DFT results

According to r2SCAN meta-GGA, NaAg2AlF6 in Fm-3m has a theoretical energy gap of 2.7 eV. At the r2SCAN meta-GGA level, Zr2N2Te in Immm, no. 71 shows a theoretical energy gap of 0.7 eV. At the HSE06+D3 level, YOCl in Pmmn shows a theoretical energy gap of 6.6 eV. At the DFT-LDA level, MgMnNi2N in P4/mmm, no. 123 shows a theoretical energy gap of 0.0 eV. According to MS-B86bl, Au3BiO6 in Cmmm, no. 65 has a theoretical energy gap of 0.0 eV. At the HSE06 hybrid DFT level, NiPtCu12 in P-1, no. 2 shows a theoretical energy gap of 0.0 eV. At the r²SCAN+rVV10 level, Hg6S4SeTe in P3m1, no. 156 (-2% uniaxial strain along [11-20]) shows a theoretical energy gap of 0.0 eV. At the HSE06 hybrid DFT level, Sr2GeO4 in Fddd, no. 70 (+1.6% uniaxial strain along [100]) shows a theoretical energy gap of 5.2 eV. At the r2SCAN meta-GGA level, Ta2O5 in C2/m, no. 12 (+0.8% uniaxial strain along [001]) (remark: doubtful: it relaxed to a cell whose proportions differ from the given one's by over 8%) shows a theoretical energy gap of 3.6 eV. Measurements on unstrained Ta2O5 (orthorhombic) find a band gap of 4.1 eV. According to HSE06 hybrid DFT, ordered Ge1.25Si1.75C in Pm, no. 6 (at 20 GPa) has a theoretical energy gap of 0.0 eV. According to DD-PBE0, SbO2IF8 in P21/c, no. 14 has a theoretical energy gap of 7.6 eV. At the HSE06 hybrid DFT level, WSn2S4Se2 in C2/m, no. 12 shows a theoretical energy gap of 0.0 eV. According to HSE06 hybrid DFT, Pb2Cd2SeTe3 in I4/mmm has a theoretical energy gap of 0.0 eV. At the DD-PBE0 level, BaSrGe2Se4 in P2/m, no. 10 (on the lattice of BaSrSn2Se4) shows a theoretical energy gap of 1.7 eV. At the HSE06+D3(BJ) level, CH2ClI in Pna21, no. 33 (at 2 GPa) shows a theoretical energy gap of 4.2 eV. According to PBEsol+SOC, Ni4Ag3 in I4/mmm, no. 139 has a theoretical energy gap of 0.0 eV.